Simulation summary

Compound & Case & Method & Remark & Result \\
\hline
Si(001)-(2×1):H surface (termination intact outside the sites involved) & band of the Ge-Cl stretch of Cl bonded to Ge (one mode per cell) at the reacting site before the step Cl* + H* → HCl(g) (with one atom from each of two neighbouring top atoms that aren't dimerised (GeH-Cl and GeH-H); each site atom also has an outer H), 2.4 nm² cell & GGA-PBEsol & - & bond length averaged over the stretching bonds 2.189 Å \\
a-InGaZnO4 at a low density of 5.24 g/cm³ & O atom (neighbours Ga at 1.83 Å (which has 4 O), Zn at 2.03 Å (4 O), In at 2.10 Å (5 O)), defect-free, quenched sample 1, 1 eV broadening, energy scale calibrated to ZnO's measured peak & r2SCAN with half a core hole & such values missed their lab check; a learned potential made the glass & oxygen K-edge photoabsorption onset (defined by σ reaching 0.25 Mb) 531.73 eV; O K-edge absorption centroid position in the 528–548 eV window 538.78 eV; 1st peak energy in O K-XANES (of 4 peaks) 533.9 eV; O K-edge XAS peak position (peak 2 of 4) 536.6 eV; hν at O K-edge XAS peak 3 of 4 540.0 eV; photon energy of the 4th of 4 absorption maxima at the oxygen K edge 543.1 eV \\
wz-AlN:Mg,Ta with 25% Mg and 12.5% Ta as percentages of all cation sites & stress-free, one quasi-random Al30Mg12Ta6N48 cell, uniform polarization reversal through the layered hexagonal structure & r2SCAN+rVV10 & this method missed its lab check; real films switch at far lower fields & theoretical intrinsic coercivity from the steepest slope of the polarization-reversal path, forward 13.1 MV/cm; Ec (intrinsic, max. path slope, backward) 11.8 MV/cm \\
surface reaction Mo(N(CH3)2)4(ads) → Mo(CH3NCH2)(N(CH3)2)3(ads) + H(ads) on Mo(110) at a preadsorbed Si coverage of 14.3 nm⁻² & 1.75 nm² cell & rev-vdW-DF2 & this method puts whole depositions too far uphill; includes a transfer of charge that depends on the cell, and is probably overstated; an adsorbed state may be short-lived; the surface itself rearranges & ΔEr (each adsorbed species calculated separately) -1.63 eV \\